Calculated properties

According to GGA-PBEsol, the (110) face of TiNbRu2 (#225) (thickness t = 4.4 Å) has a surface formation energy of 2.3 J/m².
At the GGA-PBE level, the (110) face of V2MnFe (#123) (thickness t = 4.0 Å) (remark: doubtful) shows a work function of 4.6 eV.
According to r²SCAN+D3(BJ), a two-dimensional structure of 24H-cadmium diiodide (2 layers thick) has a directional harmonic mean hole mass ⟨1/mh*⟩⁻¹ of 0.647 m₀.
At the PET-MAD-S 1.6 (machine-learned potential) level, In3GaAs2Sb2 (#8) shows a bulk modulus of 50 GPa.
According to PBE+D3(BJ), a neutral vacant Se site (Va(Se)) (3-fold site) in Sb2SeTe2 (#1) (30-atom cell, μi = μi(pure element)) (remark: doubtful: it includes the strain energy of another functional's geometry) has a formation energy E_f of 1.8 eV.
According to r²SCAN, the (0001) face of hcp lanthanum metal (thickness t = 11.9 Å) has a surface formation energy of 0.7 J/m².
According to PET-OMat-S (machine-learned potential), the (010) face of Sr3As4 (#43) (thickness t = 13.3 Å) has a surface formation energy of 0.4 J/m².
At the GGA-PBE level, the (100) face of Sr2ZrTiO6 (#87) (thickness t = 11.2 Å) shows an E_vac − E_VBM of 6.1 eV.
At the HSE level, a two-dimensional structure of GST-124 (GeSb2Te4) (#160) (1-layer slab) shows a calculated E_gap of 0.7 eV.
According to BLYP, a neutral N vacancy (site 3 of 4) in Ge3N4 (P31c) (28-atom cell) (remark: doubtful) has a total spin moment per cell of 0.466 μB and a highest spin magnetic moment among all atomic sites of 0.114 μB.
According to GGA-PBE, a slab model of the (010) surface of TiMo (~12 Å thick ({110} of the parent cubic lattice)) has a lattice parameter a of 3.177 Å, a unit cell dimension b of 4.308 Å, a mean nearest-neighbor separation of 2.679 Å and a vertical distance between the top and bottom atoms of 9.314 Å.
At the PBE+D3(BJ) level, NbWS2Se2 (Cm) shows a V/N of 19 A^3/atom.